According to TM, Li2TlAsS4 (I-42m) has a calculated smallest direct gap of 1.711 eV.
At the GGA-PBEsol level, CsRb3Mg4P4 (I4mm) shows a mean electron effective mass of 0.18 m_e.
At the GGA-PBEsol level, the La2NiGaSi2(010) surface (Imm2) (8.4 Å thin film) shows a work function of 3.29 eV.
According to OFR2, Cu(Ni) in TaNi3 (Pm-3n) (1 in every 24 substituted) (remark: doubtful: it includes the strain energy of another functional's geometry) has a substitution energy of 0.23 eV.
According to PET-OMat-S (machine-learned potential), VPd2NiGe2 (P2_1/m) has a volume of 14.4 Å³/atom.
At the revTPSS level, W3MoGe2Si6 (C2/m) (remark: doubtful: it includes the strain energy of another functional's geometry) shows a formation energy of -0.43 eV/atom.
According to r²SCAN, ZrNbRh6 (P6_3/mmc) has a lattice constant a of 5.525 Å and a lattice constant c of 8.955 Å.
According to r²SCAN, V(Fe)^0 (site 2 of 3) in Fe5Al2 (R-3m) (periodic cell with 28 atoms) has a density of states within about 0.4 eV of the Fermi level of 0.574 states/eV per atom, a spin polarisation near the Fermi level of -38.89 %, a net spin moment of the cell of 47.05 μB and a largest spin moment on one atom of 2.812 μB.